{"formula": "α-cristobalite SiO2(101) with 4.9 single silanols per nm²", "case": "C atom (in C4H12NOSi; bonded to 3 H and N; one of 2 alike) of the adsorbed product of the step O-SiMe2(NMe2)* + N2O → O-SiMe(NMe2)(OMe)* + N2 (earlier: SiMe2(NMe2)2 binds at O-H and loses NMe2 as HNMe2), coverage 0.61 per nm²", "xc": "r²SCAN on r²SCAN+rVV10 geometries", "remark": "the product may have lower forms", "Bader atomic charge q(C) in the electronic ground state [e]": 0.33, "q_Bader(C) with the core hole (hole charge included) [e]": -0.78, "core-hole-induced increase in the adsorbate's Bader electron count (overestimates CT)": 0.07, "initial-state ΔBE(C 1s) range across like atoms (max − min) [eV]": 0.23}